Simulation summary

At the r2SCAN meta-GGA level, lanthanum palladium hydride (LaPd2H3) (#9) shows a splitting of the top two valence bands of 0.19 eV.